Formula; Space group; Case; Theory; ΔV/V [%]
hexagonal Ni2In; P63/mmc; at 2 GPa; PBE; -1.416
In2Al2N3Sb; P3m1; at 2 GPa; r²SCAN+D3(BJ); -2.490
ordered ZnS0.5Te0.5; P3m1; at 1 GPa; PBE; -1.837
V2O2Te; I4_1md; at 10 GPa; PBEsol; -15.94
Ta3Co8Al; R3m; at 15 GPa; PBE; -5.626
Ga3AlN4; P3m1; at 20 GPa; PBEsol; -8.296
SrZnOsO4; I4mm; at 3 GPa; PBEsol; -1.929
Ca4CI4; I4/mmm; at 1.5 GPa; r2SCAN; -3.718
Si3P4; P63/m; at 2 GPa; PBE; -2.478
Zn2SnGeO6; R3; at 4 GPa; PBE; -2.538
MoSi2-type Au2Al; -; at 16 GPa; PBEsol; -7.991
RbLiTa2O6; R32; at 10 GPa; PBEsol; -6.702
PbMgSSe; R3m; at 6 GPa; PBE; -11.48
AgNiAsCl; R3m; at 20 GPa; PBEsol; -17.09
ordered Ta0.5Nb0.5Si; R-3m; at 8 GPa; r2SCAN; -4.441
In4GaAl2P7; R3m; at 1 GPa; PBEsol; -1.308